- VCoSi, (110) film, about 12 Å thick (on the ordered crystal's own axes), with Ga for the outermost Si: DFT-LDA DOS near EF (about ±0.2 eV) 0.633 states/eV per atom, largest local spin magnetic moment μ_spin 0.000 μB
- ordered Zr0.25Ti0.75N(010) (C2/m, No. 12), slab thickness = 4.6 Å: r2SCAN+D3(BJ) DOS near EF (about ±0.2 eV) 0.491 states/eV per atom